DFT results

Q: What does r2SCAN+U give for EuSi2 (P6/mmm)?
A: The mean spins with what they induce (Eu) is 7.05 μB.

Q: What does r2SCAN+rVV10 give for C20H22N2O10 (P-1)?
A: The mean Bader basin volume (C) is 8.7 Å³, the mean Bader basin volume (H) is 4.0 Å³, the mean Bader basin volume (O) is 17.2 Å³ and the mean Bader basin volume (N) is 13.5 Å³.

Q: What does r2SCAN+rVV10 give for CeCs2I4Cl2 (C2/m)?
A: The field gradient Vzz (I) is 13.1 ×10²¹ V/m², the field gradient's asymmetry (I) is 0.51, the quadrupole coupling size (I) is 217 MHz, the highest NQR line (I) is 62.3 MHz, the field gradient Vzz (Cl) is 3.01 ×10²¹ V/m² and the field gradient's asymmetry (Cl) is 0.72.

Q: What does r2SCAN give for CuPtRhTa (I-4m2)?
A: The elastic constant (C11) is 323 GPa, the elastic constant (C12) is 213 GPa, the elastic constant (C13) is 218 GPa, the elastic constant (C33) is 369 GPa, the elastic constant (C44) is 130 GPa and the elastic constant (C66) is 170 GPa.